First-principles data

Formula & Space group & System & Theory & Result \\
\hline
MgIn₂N₂ & R3̄m, No. 166 & Cu interstitial & the study of a defect (r2SCAN, against HSE06's band edges) & ΔE_f of the defect at midgap under optimal growth conditions for its formation 1.56 eV; energy to form the interstitial from its elemental reservoir at a mid-gap Fermi level 1.33 eV \\
stannic sulfide (SnS₂) & Fd3̄m, No. 227 & Al incorporated on the Sn sublattice & the study of a defect (r2SCAN, against HSE06's band edges, with one trapped carrier's self-interaction removed) & ΔE_f of the defect at midgap under optimal growth conditions for its formation 0.86 eV \\
ordered Sb₂Se₀.₇₅S₂.₂₅ & P1̄, No. 2 & Li interstitial & the study of a defect (r2SCAN+rVV10, against HSE06's band edges) & ΔE_f of the defect at midgap under optimal growth conditions for its formation 0.33 eV; energy to form the interstitial from its elemental reservoir at a mid-gap Fermi level -1.78 eV \\
AgCuHgSnSe₄ & I4̄, No. 82 & Co interstitial & the study of a defect (r2SCAN, against HSE06's band edges) & ΔE_f of the defect at midgap under optimal growth conditions for its formation 0.65 eV; energy to form the interstitial from its elemental reservoir at a mid-gap Fermi level 0.38 eV \\
Ca2ZnAsN & P21/m & C on N's site & the study of a defect (r2SCAN+rVV10, against HSE06's band edges) & ΔE_f of the defect at midgap under optimal growth conditions for its formation 2.95 eV \\
TbCuW₂O₈ & P1̄, No. 2 & P interstitial & the study of a defect (r2SCAN, against HSE06's band edges) & ΔE_f of the defect at midgap under optimal growth conditions for its formation 7.05 eV; energy to form the interstitial from its elemental reservoir at a mid-gap Fermi level 1.59 eV \\
aluminum orthotantalate (AlTaO₄) & C2/m, No. 12 & Fe incorporated on the Al sublattice & the study of a defect (r2SCAN, against HSE06's band edges) & ΔE_f of the defect at midgap under optimal growth conditions for its formation 0.44 eV \\
Pb₃ZrTi₂O₉ & Pmm2, No. 25 & Sb incorporated on the Zr sublattice & the study of a defect (r2SCAN, against HSE06's band edges, with one trapped carrier's self-interaction removed) & ΔE_f of the defect at midgap under optimal growth conditions for its formation -0.29 eV \\
LN-type zinc metatitanate & - & Al incorporated on the Ti sublattice & the study of a defect (r2SCAN, against HSE06's band edges, with one trapped carrier's self-interaction removed) & ΔE_f of the defect at midgap under optimal growth conditions for its formation 0.38 eV \\
vysotskite (palladium monosulfide) & P4₂/m, No. 84 & Na interstitial & the study of a defect (r2SCAN, against HSE06's band edges) & ΔE_f of the defect at midgap under optimal growth conditions for its formation 1.51 eV; energy to form the interstitial from its elemental reservoir at a mid-gap Fermi level -0.12 eV \\
ZnGaAsS & R3m & N on As's site & the study of a defect (r2SCAN, against HSE06's band edges) & ΔE_f of the defect at midgap under optimal growth conditions for its formation 1.13 eV \\
BaTi5O11 & P21/c & Rb on Ba's site & the study of a defect (r2SCAN, against HSE06's band edges) & ΔE_f of the defect at midgap under optimal growth conditions for its formation 0.79 eV \\
ordered Cd₀.₅Zn₀.₅SiP₂ & I4̄, No. 82 & H interstitial & the study of a defect (r2SCAN, against HSE06's band edges) & ΔE_f of the defect at midgap under optimal growth conditions for its formation 1.52 eV \\
ferroelectric lithium metatantalate & R3c, No. 161 & Tc incorporated on the Ta sublattice & the study of a defect (r2SCAN, against HSE06's band edges) & ΔE_f of the defect at midgap under optimal growth conditions for its formation 0.56 eV \\
SnGe₂O₆ & C2/c, No. 15 & C interstitial & the study of a defect (r2SCAN, against HSE06's band edges) & ΔE_f of the defect at midgap under optimal growth conditions for its formation 2.30 eV; energy to form the interstitial from its elemental reservoir at a mid-gap Fermi level 2.30 eV \\
Bi₂MoO₆ & Aea2, No. 41 & Cd incorporated on the Bi sublattice & the study of a defect (r2SCAN, against HSE06's band edges) & ΔE_f of the defect at midgap under optimal growth conditions for its formation 0.88 eV \\
Ag2HgSiTeS3 & Cm & interstitial Ni & the study of a defect (r2SCAN+rVV10, against HSE06's band edges) & ΔE_f of the defect at midgap under optimal growth conditions for its formation 1.25 eV; energy to form the interstitial from its elemental reservoir at a mid-gap Fermi level 0.71 eV \\
BeCdSi₂As₄ & I4̄, No. 82 & Ti incorporated on the Si sublattice & the study of a defect (r2SCAN, against HSE06's band edges) & ΔE_f of the defect at midgap under optimal growth conditions for its formation 0.95 eV \\
Ag₃SbS₄ & Pmn2₁, No. 31 & Pt incorporated on the Ag sublattice & the study of a defect (r2SCAN, against HSE06's band edges) & ΔE_f of the defect at midgap under optimal growth conditions for its formation 2.12 eV; defect formation energy at mid-gap on the lowest-energy site under the most favorable growth conditions 2.12 eV \\
CuBe₂GaS₄ & I4̄2m, No. 121 & P incorporated on the S sublattice & the study of a defect (r2SCAN, against HSE06's band edges) & ΔE_f of the defect at midgap under optimal growth conditions for its formation 0.80 eV \\
Bi2ZrO5 & Pnma & interstitial Fe & the study of a defect (r2SCAN, against HSE06's band edges) & ΔE_f of the defect at midgap under optimal growth conditions for its formation 1.68 eV; energy to form the interstitial from its elemental reservoir at a mid-gap Fermi level 0.67 eV \\
arsenopyrite-type FeSbS & - & Co incorporated on the Fe sublattice & the study of a defect (r2SCAN, against HSE06's band edges) & ΔE_f of the defect at midgap under optimal growth conditions for its formation -0.16 eV \\
YSc5N6 & C2/m & Hf on Sc's site & the study of a defect (r2SCAN, against HSE06's band edges) & ΔE_f of the defect at midgap under optimal growth conditions for its formation -1.06 eV \\
HgCd2Te3 & Cc & interstitial H & the study of a defect (r2SCAN+rVV10, against HSE06's band edges) & ΔE_f of the defect at midgap under optimal growth conditions for its formation 1.48 eV \\
CuGaSeS & I212121 & Pd on Ga's site & the study of a defect (r2SCAN, against HSE06's band edges) & ΔE_f of the defect at midgap under optimal growth conditions for its formation 1.10 eV \\
Si2Se & Cmcm & interstitial Mg & the study of a defect (r2SCAN+rVV10, against HSE06's band edges) & ΔE_f of the defect at midgap under optimal growth conditions for its formation 2.43 eV; energy to form the interstitial from its elemental reservoir at a mid-gap Fermi level 0.15 eV \\
KYS2 & R-3m & P on S's site & the study of a defect (r2SCAN+rVV10, against HSE06's band edges) & ΔE_f of the defect at midgap under optimal growth conditions for its formation 1.33 eV; acceptor-related emission peak energy 1.35 eV; classical energy barrier to non-radiative capture at the defect 0.76 eV \\
Ag2HgGeTe2S2 & C2 & interstitial Cu & the study of a defect (r2SCAN+rVV10, against HSE06's band edges) & ΔE_f of the defect at midgap under optimal growth conditions for its formation 0.64 eV; energy to form the interstitial from its elemental reservoir at a mid-gap Fermi level 0.27 eV \\
post-perovskite magnesium metagermanate & Cmcm, No. 63 & vanadium incorporated on the Ge sublattice & the study of a defect (r2SCAN, against HSE06's band edges) & ΔE_f of the defect at midgap under optimal growth conditions for its formation 0.23 eV \\
YSc₃O₆ & P2₁/m, No. 11 & Al interstitial & the study of a defect (r2SCAN, against HSE06's band edges) & ΔE_f of the defect at midgap under optimal growth conditions for its formation -1.48 eV; energy to form the interstitial from its elemental reservoir at a mid-gap Fermi level -1.70 eV \\
ordered MgGe₀.₅Si₀.₅N₂ & Pmn2₁, No. 31 & F interstitial & the study of a defect (r2SCAN, against HSE06's band edges, with one trapped carrier's self-interaction removed) & ΔE_f of the defect at midgap under optimal growth conditions for its formation 3.36 eV; energy to form the interstitial from its elemental reservoir at a mid-gap Fermi level -1.99 eV \\
Lu₂Mo₄O₁₅ & P2₁/c, No. 14 & As interstitial & the study of a defect (r2SCAN, against HSE06's band edges) & ΔE_f of the defect at midgap under optimal growth conditions for its formation 1.68 eV; energy to form the interstitial from its elemental reservoir at a mid-gap Fermi level 0.65 eV \\